First-principles data

Within r2SCAN-L, Ta2MoS5Se in Cm is found to have a density of states N(E) averaged over approximately EF ± 0.2 eV of 0.626 states/eV per atom.
nickel tin phosphide (Ni5SnP) in P4/mmm was studied in hybrid DFT (HSE06), where its density of states N(E) averaged over approximately EF ± 0.2 eV equals 0.375 states/eV per atom.
the Pt-Al compound Pt7Al in Fm-3m (P = 6 GPa) was studied in DFT (r2SCAN) (remark: doubtful), where its density of states N(E) averaged over approximately EF ± 0.2 eV equals 0.992 states/eV per atom.
the Fe-Ir compound Fe3Ir in P63/mmc ((0001) in-plane biaxial strain of -1.5%) was studied in DFT (r2SCAN), where its density of states N(E) averaged over approximately EF ± 0.2 eV equals 1.174 states/eV per atom and its mean biaxial stress (tension positive) equals -11.61 GPa.
the Sc-Ni-Pt-Au compound ScNi2Pt2Au in Imm2 was studied in rev-vdW-DF2, where its density of states N(E) averaged over approximately EF ± 0.2 eV equals 0.816 states/eV per atom.
Within rev-vdW-DF2, CuNb2Sb3 in P-4m2 is found to have a density of states N(E) averaged over approximately EF ± 0.2 eV of 0.603 states/eV per atom.
Within DFT-PBEsol, the Ta-Ni compound Ta3Ni4 in I4/mmm ((110) in-plane biaxial strain of +0.8%) is found to have a density of states N(E) averaged over approximately EF ± 0.2 eV of 0.515 states/eV per atom, a strain energy Es of 2.317 meV/atom and a mean biaxial stress (tension positive) of 3.353 GPa.
dinickel germanide in P-62m was studied in DFT-PBEsol, where its density of states N(E) averaged over approximately EF ± 0.2 eV equals 0.392 states/eV per atom.
Within SOGGA, the Mg-Zn-In compound MgZnIn in C2/m is found to have a density of states N(E) averaged over approximately EF ± 0.2 eV of 0.353 states/eV per atom.
Within MS-PBEl, 1T-VSe2 in P-3m1 (at 0.5 GPa) is found to have a density of states N(E) averaged over approximately EF ± 0.2 eV of 0.506 states/eV per atom, an average Fermi velocity of 1.977 10⁵ m/s, a spin polarisation of the electronic states near the Fermi level of 79.93 % and a largest single-site spin moment (m_max) of 1.308 μB.
Within PBEsol+SOC, the V-Nb-Co compound VNbCo6 in P-6m2 is found to have a density of states N(E) averaged over approximately EF ± 0.2 eV of 0.929 states/eV per atom.
Within WC, ZnO in Pm-3m is found to have a density of states N(E) averaged over approximately EF ± 0.2 eV of 0.275 states/eV per atom and an average Fermi velocity of 1.471 10⁵ m/s.
the Au-Ga-Sn compound Au2GaSn2 in Cmc21 was studied in DFT (LDA), where its density of states N(E) averaged over approximately EF ± 0.2 eV equals 0.259 states/eV per atom.
Experiment gives FePt3 (chemically disordered, Fm-3m) a magnetic anisotropy constant of 0.006 MJ/m³ (film, uniaxial Ku, disordered by ion irradiation). Experiment gives unstrained FePt3 (phase not stated) an ordered moment of 3.3 μB (for Fe). the Fe-Pt compound FePt3 in I4/mmm (biaxially strained by +1.5% in the (001) plane, cell otherwise fixed) was studied in DFT (LDA), where its density of states N(E) averaged over approximately EF ± 0.2 eV equals 1.164 states/eV per atom, its average Fermi velocity equals 2.718 10⁵ m/s, its spin polarisation of the electronic states near the Fermi level equals -6.76 %, its largest single-site spin moment (m_max) equals 3.055 μB, its magnetocrystalline anisotropy energy (positive for an easy axis) equals -0.288 meV/atom and its MCA energy density (+ easy axis, − easy plane) equals -3.200 MJ/m³.
K2TcFCl5 in I4mm was studied in WC, where its density of states N(E) averaged over approximately EF ± 0.2 eV equals 1.344 states/eV per atom.
Within DFT (LDA), Fe2AsI in R3m (P = 6 GPa) is found to have a density of states N(E) averaged over approximately EF ± 0.2 eV of 1.123 states/eV per atom, an average Fermi velocity of 1.407 10⁵ m/s, a spin polarisation of the electronic states near the Fermi level of -5.75 % and a largest single-site spin moment (m_max) of 1.105 μB.